Simulation summary

| crystal | space group | functional | theoretical band gap [eV] |
|---|---|---|---|
| Bi2Ge3O9 | P63/m, #176 | HSE06+D3(BJ) | 4.46 |